Calculated properties

Compound  Space group  Theory  Lowest direct band-to-band transition energy minus band gap in DD-r2SCANH [eV]
α-NaVO$_{3}$  C2/c  DD-r2SCANH  0.03
Li2MgHfO4  I-4m2  DD-r2SCANH with spin-orbit coupling  0.19
tetragonal Br4 K2 Pd1  P4/mmm  DD-r2SCANH with spin-orbit coupling  0.00
tetragonal Ba1 Hf2 O6 Ra1  P4/mmm  DD-r2SCANH with spin-orbit coupling  0.00
cubic Mg1 N2 O6  Pa$\bar{3}$  DD-r2SCANH  0.00
ZnSO4  P-1  DD-r2SCANH with spin-orbit coupling  0.00
triclinic Cd2 F13 Li1 Te2  P1  DD-r2SCANH with spin-orbit coupling  0.20
orthorhombic Ba1 O4 Rb2  Ibam  DD-r2SCANH with spin-orbit coupling  0.00
tetragonal Ac1 Na1 O2  I4$_{1}$/amd  DD-r2SCANH with spin-orbit coupling  0.00
B2 TlCl  -  DD-r2SCANH with spin-orbit coupling  0.32
hexagonal Cu1 Na1 Se1  P6$_{3}$/mmc  DD-r2SCANH with spin-orbit coupling  0.00
orthorhombic Br1 I1 Sc2 Se2  Pmm2  DD-r2SCANH with spin-orbit coupling  0.08